## titanium nitride (Fm-3m, No. 225), vacancy-assisted aluminum migration, occupying the N lattice site, associated with a missing N atom
HSE06 on r2SCAN geometries results
remark: not checked against measurements; a hybrid on so coarse a k-mesh is unreliable in a metal; activation energies built on it missed their lab check
3D migration barrier: 2.08 eV